First-principles data

GGA-PBEsol predicts that CaZn3In4N4 [I4mm] (remark: doubtful: the cell and its end members may not have kept one structure) has an enthalpy of mixing ΔH_mix from the P4/nmm end members CaInN and ZnInN of 106.5 meV atom⁻¹.
HSE06 hybrid DFT gives the point defect Co_Ni (site 2 of 4) in Ni₉Si₂Sb [P4/mmm, tetragonal] (with 5.56% cobalt) a density of states N(E) averaged over approximately EF ± 0.4 eV of 0.346 states/eV per atom.